[r2SCAN meta-GGA] ZrTi5Pd6 in Cmmm: resistivity times mean free path along worst axis = 12.0 ×10⁻¹⁶ Ω m², spin polarisation of current = 4 %
[r2SCAN meta-GGA] Ca2La3 in R-3m, #166: resistivity times mean free path along worst axis = 27.8 ×10⁻¹⁶ Ω m², spin polarisation of current = -16 %
[r2SCAN meta-GGA] Ca4YMg5 in P4/mmm, #123: resistivity times mean free path along worst axis = 15.6 ×10⁻¹⁶ Ω m², spin polarisation of current = -6 %
[r2SCAN meta-GGA] Y5Zn4In in P4/mmm: resistivity times mean free path along worst axis = 27.2 ×10⁻¹⁶ Ω m²
[r2SCAN meta-GGA] ordered ScGa2.5Al0.5 in Pbam, #55: resistivity times mean free path along worst axis = 12.2 ×10⁻¹⁶ Ω m²
[r2SCAN meta-GGA] kravtsovite (PdAg2S): resistivity times mean free path along worst axis = 169 ×10⁻¹⁶ Ω m²
[r2SCAN meta-GGA] ErPtGe2 in Immm, #71: resistivity times mean free path along worst axis = 46.5 ×10⁻¹⁶ Ω m²
[r2SCAN meta-GGA] Hf2AlSn3 in Amm2: resistivity times mean free path along worst axis = 37.7 ×10⁻¹⁶ Ω m²
[r2SCAN meta-GGA] Rh3Cu5 in Cmmm, #65: resistivity times mean free path along worst axis = 11.2 ×10⁻¹⁶ Ω m², spin polarisation of current = 44 %
[r2SCAN meta-GGA] MoMn2GeN in P4/mbm, #127: resistivity times mean free path along worst axis = 19.2 ×10⁻¹⁶ Ω m²
[r2SCAN meta-GGA] Li2PdH2 in I4/mmm, #139: resistivity times mean free path along worst axis = 468 ×10⁻¹⁶ Ω m²
[r2SCAN+rVV10] Y8BiAs3Te4 in R-3m: resistivity times mean free path along worst axis = 38.4 ×10⁻¹⁶ Ω m²
[r2SCAN meta-GGA] La2Cu2Si3 in Cmcm, #63: resistivity times mean free path along worst axis = 138 ×10⁻¹⁶ Ω m²
[r2SCAN meta-GGA] La2Ni3PtSn4 in P-4m2, #115: resistivity times mean free path along worst axis = 18.3 ×10⁻¹⁶ Ω m²
[r2SCAN meta-GGA] Mn4ZnSiC2 in P-6m2, #187: resistivity times mean free path along worst axis = 122 ×10⁻¹⁶ Ω m²
[r2SCAN meta-GGA] Mg2AuGa3 in Pmm2, #25: resistivity times mean free path along worst axis = 18.9 ×10⁻¹⁶ Ω m²
[r2SCAN meta-GGA] Ti6MnAl2 in P-62m, #189: resistivity times mean free path along worst axis = 42.8 ×10⁻¹⁶ Ω m²
[r2SCAN meta-GGA] HfMnP in Pnma, #62: resistivity times mean free path along worst axis = 60.6 ×10⁻¹⁶ Ω m², spin polarisation of current = -35 %
[r2SCAN meta-GGA] Ti2Zn3Ga3 in Pmmm, #47: resistivity times mean free path along worst axis = 16.9 ×10⁻¹⁶ Ω m²
[r2SCAN meta-GGA] Zr6FeSe2 in P-62m: resistivity times mean free path along worst axis = 61.8 ×10⁻¹⁶ Ω m², spin polarisation of current = 29 %
[r2SCAN meta-GGA] K2Pd3As in R-3m, #166: resistivity times mean free path along worst axis = 25.8 ×10⁻¹⁶ Ω m²
[r2SCAN meta-GGA] Mg5InGa in C2/c, #15: resistivity times mean free path along worst axis = 17.3 ×10⁻¹⁶ Ω m²
[r2SCAN meta-GGA] Sc2Cu2P3 in C2/m, #12: resistivity times mean free path along worst axis = 186 ×10⁻¹⁶ Ω m²
[r2SCAN+rVV10] LaAuSe in P4/nmm, #129: resistivity times mean free path along worst axis = 185 ×10⁻¹⁶ Ω m²